Q: What does HSE06 ΔSCF on r2SCAN+rVV10 geometries give for an O atom (bonded to H and C; donating an H bond to O) of intact adsorbed EtCOOH on bare anatase TiO2(101) (coverage 0.86 per nm²) (remark: not checked against measurements)?
A: The core-level O 1s binding-energy shift (relative to O bonded to H and C in gaseous EtCOOH) is -1.01 eV.

Task: estimate the HSE06 ΔSCF on r2SCAN geometries result for an O atom (neighbours Ga at 1.94 Å (which has 5 O), In at 2.12 Å (6 O), Ga at 2.14 Å (5 O), In at 2.25 Å (5 O); 3.74 Å from the defect) at an O vacancy holding one H (charge +1; as H on metal; the missing O was bonded to 1 In and 2 Ga; nearest metals Ga at 1.8 Å, In at 2.2 Å, Ga at 2.5 Å, Ga at 3.4 Å and Ga at 3.8 Å) in In-Ga-Zn oxide (amorphous, 2:3:1 metal atomic ratio) (remark: not checked against measurements; a learned potential made the glass; without the cell's charged background, about 0.2 eV higher per unit of positive charge).
Answer: core-electron binding energy shift ΔCEBE of O 1s from the O mean in the defect-free film -0.28 eV

Q: What does HSE06 ΔSCF on r2SCAN geometries give for the O atom (of those within 4 Å) whose 1s level changes most at an O vacancy (charge 0) in In-Ga-Zn oxide (amorphous, 5:1:6 metal atomic ratio) (remark: not checked against measurements; a learned potential made the glass; some sites may ionize in a larger cell; some sites include a lasting rearrangement of the glass)?
A: The O 1s ⟨ΔE_b⟩ over 26 sites (zero at the mean O binding energy of the film without defects) is 0.12 eV, the shift in O 1s core-electron binding energy (ΔCEBE) from the O average of the film without defects, minimum of 26 sites is -1.34 eV, the highest of 26 site-resolved oxygen 1s binding-energy shifts, with the oxygen mean in the defect-free film taken as zero is 0.91 eV, the 1-standard-deviation spread of the O 1s XPS chemical shift over 26 sites is 0.47 eV, the mean O 1s binding-energy shift of the 3 sites coordinated by 1 Ga and 3 Zn, referenced to the mean for O in the defect-free film is 0.44 eV and the O 1s XPS binding-energy shift from the element's average in the defect-free film (mean over the 3 sites with a bonding environment of 2 In, 1 Ga and 1 Zn) is 0.38 eV.

Q: What does HSE06 ΔSCF on r2SCAN+rVV10 geometries give for a surface O atom (bonded to 2 H and 2 La; donating an H bond to F, donating an H bond to O; 0.2 Å above the adsorbate-free surface's top heavy atom) beside the adsorbed product of the step O-H* + WF6 → O-WF5* + HF on hydroxylated h-La2O3(0001) with 10.0 OH nm⁻² (coverage = 0.83/nm2) (remark: its lab check passed, but had no case like this; one of several forms of this termination; the surface is metastable, as it has a lower form; the substrate's O line converged slowly; the product may have lower forms; a little less sure, as it converged slowly)?
A: The O 1s chemical shift referenced to the substrate's own O 1s line is 4.12 eV.

Q: What does LAK ΔSCF on r2SCAN geometries give for an O atom (neighbours In at 2.14 Å (which has 5 O), In at 2.14 Å (6 O), In at 2.23 Å (6 O), In at 2.30 Å (6 O)) in indium zinc oxide (amorphous, 5 In per 1 Zn) (quenched, defect-free, sample ID 6) (remark: not checked against measurements; a learned potential made the glass)?
A: The core-electron binding energy shift ΔCEBE of O 1s from the O mean in the defect-free film is -0.09 eV.

Task: estimate the PBEsol ΔSCF on HSE06 geometries result for an O atom (bonded to 3 Zn at 1.92 to 2.09 Å and 1 In at 2.10 Å; 2.9 Å from the defect's centre; 0.2 Å into the amorphous InGaZnO4 from the interface) at an O vacancy with added F (charge +1; 0.9 Å into the amorphous InGaZnO4 from the interface) in a stack of amorphous HfO2 on amorphous InGaZnO4 (remark: atoms' shifts narrowly missed their lab check; one small model of the interface; includes a wider rearrangement of the stack).
Answer: O 1s BE shift vs. the same atom without the defect 0.69 eV, initial-state component of the O 1s CLS vs. the same atom in the defect-free cell 0.72 eV and O 1s chemical shift due to final-state effects, relative to the same atom in the defect-free system -0.03 eV

Q: What does LAK ΔSCF on r2SCAN geometries give for an O atom (neighbours Ga at 1.81 Å (which has 4 O), Zn at 1.98 Å (4 O), In at 2.08 Å (5 O)) in In-Ga-Zn oxide (amorphous, 1:4:1 metal atomic ratio) (quenched, defect-free, sample ID 4) (remark: not checked against measurements; a learned potential made the glass)?
A: The core-electron binding energy shift ΔCEBE of O 1s from the O mean in the defect-free film is -0.09 eV.

Task: estimate the r2SCAN ΔSCF result for an O atom (neighbours Ga at 1.87 Å (which has 4 O), Ga at 1.97 Å (4 O), In at 2.27 Å (5 O), In at 2.47 Å (6 O); 1.48 Å from the defect) at an O vacancy (charge +2; the missing O was bonded to 3 Ga; nearest metals Ga at 1.6 Å, Ga at 2.0 Å, Ga at 2.1 Å, In at 2.9 Å and Ga at 3.6 Å) in indium gallium oxide (amorphous, 1 In per 5 Ga) (remark: not checked against measurements; a learned potential made the glass; without the cell's charged background, about 0.2 eV higher per unit of positive charge).
Answer: core-electron binding energy shift ΔCEBE of O 1s from the O mean in the defect-free film 0.69 eV

Q: What does RPBE ΔSCF on r2SCAN+rVV10 geometries give for an O atom (bonded to C and Si, and to Cu of the surface; one of 2 alike) of intact adsorbed Si(nPr)(OMe)3 on clean Cu(111) (coverage = 0.67/nm2) (remark: not checked against measurements)?
A: The core-level O 1s binding-energy shift (relative to O bonded to C and Si in gaseous Si(nPr)(OMe)3, after adding the adsorbate-free surface's work function) is -0.34 eV.

Task: estimate the r2SCAN ΔSCF result for an O atom (neighbours Ga at 1.81 Å (which has 4 O), Ga at 1.85 Å (4 O), Ga at 2.01 Å (4 O); 2.46 Å from the defect) at an O vacancy with one H 2.1 Å away (charge -1; as H on metal; the missing O was bonded to 3 Ga; the metals nearest to the vacant site are Ga at 1.4 Å, Ga at 1.6 Å, Ga at 2.2 Å, Ga at 3.2 Å and Ga at 3.6 Å) in amorphous Ga2O3 (remark: not checked against measurements; a learned potential made the glass; metals trap two of the electrons; without the cell's charged background, about 0.2 eV higher per unit of positive charge).
Answer: core-electron binding energy shift ΔCEBE of O 1s from the O mean in the defect-free film -0.45 eV

Task: estimate the HSE06 ΔSCF on r2SCAN geometries result for Y on Hf's site next to interstitial Cu in monoclinic HfO2 in P21/c (charge +2, atom: O with 1 Cu at 1.82 Å, 2 Hf at 2.18 to 2.19 Å and 1 Y at 2.33 Å, 1.8 Å from the defect) (remark: such values missed their lab check).
Answer: O 1s core-level shift relative to the same site in the perfect crystal 1.28 eV and O 1s core-level binding energy shift relative to the average over O sites in the perfect crystal 1.02 eV

Q: What does HSE06 ΔSCF on r2SCAN+rVV10 geometries give for an O atom (in a molecule with no bond to the surface; bonded to C; one of 3 alike) of intact adsorbed tricarbonyl(1,3-cyclohexadiene)ruthenium on hydroxylated α-Al2O3(0001) (15.3 bridging OH/nm²) (coverage = 0.73/nm2) (remark: not checked against measurements)?
A: The core-level O 1s binding-energy shift (relative to O bonded to C in gaseous Ru(chd)(CO)3) is -0.90 eV.

Q: What does HSE06 ΔSCF give for an O atom (bonded to 4 Hf at 2.11 to 2.32 Å; 2.5 Å from the defect's centre; 2.5 Å into the monoclinic HfO2 from the interface) at an O vacancy (charge 0; 3.5 Å into the monoclinic HfO2 from the interface) in a stack of monoclinic HfO2(001) on amorphous SiO2 (remark: atoms' shifts narrowly missed their lab check; one small model of the interface)?
A: The O 1s core-electron binding energy (CEBE) minus its mean inside the monoclinic HfO2 without the defect is 0.64 eV.

Q: What does LAK ΔSCF on r2SCAN geometries give for a hydroxyl's O at interstitial H (charge +1) in In-Ga-Zn oxide (amorphous, 2:2:1 metal atomic ratio) (remark: a learned potential made the glass; without the cell's charged background, about 0.2 eV higher per unit of positive charge; some sites include a lasting rearrangement of the glass)?
A: The O 1s XPS binding-energy shift from the element's average in the defect-free film (mean over the 4 sites 3-fold coordinated by In) is 1.20 eV.

Q: What does r2SCAN ΔSCF give for the O atom (of those within 4 Å) whose 1s level changes most at interstitial H (charge -1) in indium zinc oxide (amorphous, 1 In per 3 Zn) (remark: not checked against measurements; a learned potential made the glass; without the cell's charged background, about 0.2 eV higher per unit of positive charge; some sites may ionize in a larger cell; some sites aren't minima in HSE06; some sites include a lasting rearrangement of the glass; most sites probably have a lower form)?
A: The O 1s ⟨ΔE_b⟩ over 28 sites (zero at the mean O binding energy of the film without defects) is -0.38 eV, the shift in O 1s core-electron binding energy (ΔCEBE) from the O average of the film without defects, minimum of 28 sites is -0.89 eV, the highest of 28 site-resolved oxygen 1s binding-energy shifts, with the oxygen mean in the defect-free film taken as zero is 0.59 eV, the mean O 1s binding-energy shift of the 7 sites coordinated by 2 In and 2 Zn, referenced to the mean for O in the defect-free film is -0.41 eV, the mean O 1s binding-energy shift of the 13 sites coordinated by 1 In and 3 Zn, referenced to the mean for O in the defect-free film is -0.29 eV and the O 1s XPS binding-energy shift from the element's average in the defect-free film (mean over the 5 sites 4-fold coordinated by Zn) is -0.40 eV.

Q: What does PBEsol ΔSCF on HSE06 geometries give for an O atom (bonded to 3 Al at 1.75 to 1.87 Å; 3.7 Å from the defect's centre; 1.7 Å into the amorphous Al2O3 from the interface) at an O vacancy (charge 0; 3.0 Å into the amorphous Al2O3 from the interface) in a stack of a-ZrO2 on a-Al2O3 (remark: atoms' shifts narrowly missed their lab check; one small model of the interface)?
A: The O 1s BE shift vs. the same atom without the defect is -0.06 eV, the initial-state component of the O 1s CLS vs. the same atom in the defect-free cell is -0.01 eV and the O 1s chemical shift due to final-state effects, relative to the same atom in the defect-free system is -0.05 eV.